Calculated properties

solid Ir(C5Me5)(cod) (hypothetical molecular crystal isostructural with its cobalt counterpart, space group P21/c, 4 formula units per primitive cell) was studied in rev-vdW-DF2 (remark: this method missed its lab check on differences between like compounds; this functional's sublimation energies depend on the pseudopotentials), where its sublimation enthalpy at 298 K equals 107.5 kJ/mol.

Within r2SCAN-D4//rev-vdW-DF2, solid In(tBu)3 (4 formula units per primitive cell of the P21/c molecular crystal) (remark: the same calculation in rev-vdW-DF2 missed its lab check on differences between like compounds) is found to have a sublimation enthalpy at 298 K of 82.2 kJ/mol.

Within rev-vdW-DF2, the sublimation 1/2 Ag2(C10H19N2)2(s) → AgC10H19N2(g) (C10H19N2 has SMILES CC(C)(C)N=C1CCC(C)(C)[N-]1) (2 formula units per primitive cell of the P21/c molecular crystal) (remark: this method missed its lab check on differences between like compounds; this functional's sublimation energies depend on the pseudopotentials) is found to have a sublimation enthalpy at 298 K of 250.0 kJ/mol.

solid Li2(diglyme)(hfac)2(H2O) (P-1 molecular crystal, primitive cell of 2 formula units, disorder represented by an ordered model) was studied in PBE0-D4//rev-vdW-DF2 (remark: the same calculation in rev-vdW-DF2 missed its lab check on differences between like compounds), where its sublimation enthalpy at 298 K equals 143.4 kJ/mol.

Within r2SCAN+rVV10//rev-vdW-DF2, solid Zr(C13H14)(OMe)(Me) (C13H14 has SMILES CC(C)(c1ccc[cH-]1)c1ccc[cH-]1) (4 formula units per primitive cell of the P21/c molecular crystal) (remark: the same calculation in rev-vdW-DF2 missed its lab check on differences between like compounds) is found to have a sublimation enthalpy at 298 K of 111.0 kJ/mol.